Y2ZrP3 [P-3m1] was studied in MACE-MPA-0 (machine-learned potential), where its bulk modulus equals 103 GPa.

Within SevenNet-0 (machine-learned potential), Pt2Fe5Pd [Imm2] is found to have a bulk modulus of 208 GPa.

CoRu3Ni3 [Imm2] was studied in PET-OMat-S (machine-learned potential), where its bulk modulus equals 220 GPa.

ZnInGeAs3 [Cm] was studied in MACE-MPA-0 (machine-learned potential), where its bulk modulus equals 56 GPa.

Mg3BeN2O [P4/mmm] was studied in MACE-MPA-0 (machine-learned potential), where its bulk modulus equals 149 GPa.

LuIn2BiTe4 [P2/m] was studied in DFT-PBEsol (remark: doubtful: differences from other cells or methods may come from unequal k-meshes, smearings or other settings), where its bulk modulus equals 36 GPa.

Within HSE06+D3(BJ), carbon diselenide [C2/c] is found to have a bulk modulus of 7 GPa.

Within PET-OMat-S (machine-learned potential), MnIr4CuGa2 [P4/mmm] (remark: not the ground state) is found to have a bulk modulus of 228 GPa.

Within MACE-MPA-0 (machine-learned potential), PdPtMnTe6 [P312] is found to have a bulk modulus of 41 GPa.

Within DFT (r2SCAN), Cr4AgHgSe8 [F-43m] is found to have a bulk modulus of 72 GPa.

Ta2Ir5Fe [Amm2] was studied in PET-OMat-S (machine-learned potential), where its bulk modulus equals 301 GPa.

Within DFT (r2SCAN), ZrGe2O6 [P-31m] is found to have a bulk modulus of 235 GPa.

Within hybrid DFT (HSE06), indium antimonate [Cmcm] is found to have a bulk modulus of 67 GPa.

Within DFT (r2SCAN), antifluorite Li2S [Fm-3m] is found to have a bulk modulus of 42 GPa. In the lab, it shows a bulk modulus of 52 GPa.

Within DFT-PBEsol, potassium ytterbium selenide [P63/mmc] is found to have a bulk modulus of 41 GPa.

Within SevenNet-l3i5 (machine-learned potential), Be2CuGaTe4 [I-42m] is found to have a bulk modulus of 46 GPa.